Simulation summary

r2SCAN+rVV10 predicts that HfTeSe (space group C2/m, monoclinic) (T = 300 K) has an a-axis lattice thermal conductivity of a single 100 nm grain of 1.3 W/m·K, a b-axis lattice thermal conductivity of a single 100 nm grain of 5.3 W/m·K and a single-grain lattice thermal conductivity κl (c axis, 100 nm grain) of 4.1 W/m·K.